r²SCAN+rVV10 run on cation-codoped polar orthorhombic ZrO2 containing In (3.12% of cation sites) and Nb (3.12% of cation sites), stress-free, one quasi-random Zr30InNbO64 cell finished: effective coordination number (ECN) of In = 6.6, mean bond distance of In to its bonded neighbours = 2.201 Å, effective coordination number (ECN) of Zr = 6.7, mean bond distance of Zr to its bonded neighbours = 2.145 Å, effective coordination number (ECN) of Nb = 6.4, mean bond distance of Nb to its bonded neighbours = 2.043 Å
r²SCAN+rVV10 run on tetragonal (P42/nmc) HfO2 with In on 6.25% of the cation sites and compensating vacancies on 1.56% of the O sites, clamped to the polar phase's (111) plane at +2% biaxial strain, in its own lowest orientation, one quasi-random Hf30In2O63 cell (remark: the tetragonal cell is distorted, and is tetragonal only on average) finished: effective coordination number (ECN) of In = 5.9, mean bond distance of In to its bonded neighbours = 2.175 Å, effective coordination number (ECN) of Hf = 6.5, mean bond distance of Hf to its bonded neighbours = 2.133 Å, effective coordination number (ECN) of O = 3.3, mean bond distance of O to its bonded neighbours = 2.136 Å
r²SCAN+rVV10 run on antipolar o-Hf0.5Zr0.5O2 (Pbca) with 6.25% of cation sites occupied by In and 6.25% by Ta, stress-free, one quasi-random Hf14Zr14In2Ta2O64 cell finished: effective coordination number (ECN) of In = 6.8, mean bond distance of In to its bonded neighbours = 2.204 Å, effective coordination number (ECN) of Hf = 6.8, mean bond distance of Hf to its bonded neighbours = 2.134 Å, effective coordination number (ECN) of Zr = 6.8, mean bond distance of Zr to its bonded neighbours = 2.146 Å
r²SCAN+rVV10 run on indium-doped HfO2, antipolar orthorhombic phase (Pbca), 12.5% of cation sites doped, 3.12% of oxygen sites vacant as compensation, stress-free, one quasi-random Hf28In4O62 cell finished: effective coordination number (ECN) of In = 6.1, mean bond distance of In to its bonded neighbours = 2.174 Å, effective coordination number (ECN) of Hf = 6.6, mean bond distance of Hf to its bonded neighbours = 2.125 Å, effective coordination number (ECN) of O = 3.4, mean bond distance of O to its bonded neighbours = 2.130 Å
r²SCAN+rVV10 run on cation-codoped polar orthorhombic HfO2 containing In (6.25% of cation sites) and Nb (6.25% of cation sites), stress-free, one quasi-random Hf28In2Nb2O64 cell finished: effective coordination number (ECN) of In = 6.6, mean bond distance of In to its bonded neighbours = 2.192 Å, effective coordination number (ECN) of Hf = 6.8, mean bond distance of Hf to its bonded neighbours = 2.130 Å, effective coordination number (ECN) of Nb = 6.5, mean bond distance of Nb to its bonded neighbours = 2.044 Å